{"compound": "orthorhombic ordered Si0.5Ge0.5", "space_group": "Iba2", "system": "+2.4% (001) biaxial strain", "method": "PBEsol", "longest distance from Si to its first shell of neighbours [Å]": 2.464, "strain normal to the (001) plane [%]": -1.301}
{"compound": "orthorhombic CoNi3Si8", "space_group": "Cmmm", "method": "PBE", "longest distance from Si to its first shell of neighbours [Å]": 2.723}
{"compound": "Ni3PdSi4", "space_group": "Pm", "system": "+2.4% uniaxial strain along [010]", "method": "PBEsol", "longest distance from Si to its first shell of neighbours [Å]": 2.781, "mean transverse strain [%]": -0.963}
{"compound": "orthorhombic ordered Sn0.25Ge0.25Si0.5O2", "space_group": "Cmm2", "method": "PBEsol", "longest distance from Si to its first shell of neighbours [Å]": 1.893}
{"compound": "monoclinic ordered Hf0.25Ti0.75Si0.5Ge0.5", "space_group": "Pm", "system": "under 3 GPa pressure", "method": "PBEsol", "longest distance from Si to its first shell of neighbours [Å]": 2.896, "change in volume [%]": -1.939}